According to LDA, ordered Al0.5Ga1.5S3 (Cm) (remark: doubtful: it includes the strain energy of another functional's geometry) has an enthalpy of formation of -0.85 eV per atom. According to r2SCAN+D3(BJ), the (100) surface plane of ordered Mg0.4Zn0.6S (I-4m2) (film 5.8 angstroms in thickness) has an E_vac − E_CBM of 3.25 eV. At the r2SCAN+D3(BJ) level, the (11-20) surface plane of BaSrPdAl (R3m) (film 6.6 angstroms in thickness) shows a work function Φ of 2.60 eV. According to PET-OMat-S (machine-learned potential), La4Co3PdGe4N4 (I-42m) has a volume of 16.5 Å^3/atom. According to HSE12, Ti4Zr2Co5Rh (I4/mmm) (remark: doubtful: it includes the strain energy of another functional's geometry) has an E_mix (ref. Ti2ZrCo3 and Ti2ZrRh3, both P4/mmm) of 11.25 meV/atom. At the HSE06 level, Ag3SbO4 (P4122) shows a reciprocal of the direction-averaged inverse hole effective mass of 2.192 m_0. According to LDA, Fe2Pd3Au (P4/mmm) (remark: doubtful: it includes the strain energy of another functional's geometry) has an enthalpy of formation of 0.00 eV per atom. At the r2SCAN level, a substitutional Mg impurity at the Hg site in ordered Cd0.75Hg0.25S (Pm) (1/4 substitution) shows a theoretical max. energy gap near E_F of 1.356 eV and a theoretical HOMO-LUMO gap of 1.356 eV.